carbon disulfide (P4₂/mnm), under an applied pressure of 4 GPa
functional: r²SCAN+D3(BJ)
calculated electronic band gap: 2.16 eV

H₄SnNI₃ (R3)
functional: LAK
calculated electronic band gap: 2.36 eV

Ti₆NbAl₅ (Cmmm), (010) plane strained biaxially by +1.6%
functional: hybrid DFT (HSE06)
calculated electronic band gap: 0.00 eV

Ag2SiS3 (P21/c), +1% uniaxial strain along [010]
functional: ωB97X
calculated electronic band gap: 7.33 eV